| crystal | system | theory | remark | formation energy (against CH4(g), H2O(g) and H2(g)) [eV] |
|---|---|---|---|---|
| CH3O adsorbed on Ir(111) precovered with 2.5 Me-amd per nm² | 1.61 nm² cell, Me-amd: N,N'-dimethylacetamidinate | rev-vdW-DF2 | this method missed its lab check on clean surfaces | 1.09 |